OH-terminated α-cristobalite SiO₂(101) bearing 4.9 single Si–OH groups per square nanometer, O atom (in ClHO2V; bonded to H and V; accepting an H bond from O, donating an H bond to O) of the adsorbed product of the step O-VOCl2* + H2O → O-VOCl(OH)* + HCl (earlier: VOCl3 binds at O-H and loses Cl as HCl), areal coverage of 0.61 per square nanometer | HSE06 ΔSCF on r²SCAN+rVV10 geometries (remark: not checked against measurements; the product may have lower forms) | O 1s binding energy shift relative to O bonded to V in gas-phase VOCl₃ -0.76 eV
amorphous Ga₂O₃ (a-Ga₂O₃), O atom (of a hydroxyl; neighbours Ga at 1.86 Å (which has 4 O), Ga at 1.95 Å (5 O); H at 1.009 Å; 1.01 Å from the defect) at an O vacancy holding two H (charge +2; as one H on metal and a hydroxyl; the missing O was bonded to 3 Ga; nearest metals Ga at 1.7 Å, Ga at 2.1 Å, Ga at 2.9 Å, Ga at 3.3 Å and Ga at 3.4 Å) | LAK ΔSCF on r²SCAN geometries (remark: a learned potential made the glass; without the cell's charged background, about 0.2 eV higher per unit of positive charge) | O 1s XPS binding energy shift vs. the mean over O atoms in the defect-free film 1.51 eV